First-principles data

According to DFT (r2SCAN), GaAlSb2 (I-42d) has a directionally averaged hole effective mass (harmonic mean) of 0.137 mₑ, a G_Hill of 33.56 GPa, an isotropic Young's modulus in the Voigt–Reuss–Hill (VRH) scheme of 83.71 GPa, an energy relative to the P-4m2 phase of -3.15 meV per atom and a Poisson's ratio ν_H in the Hill approximation of 0.247.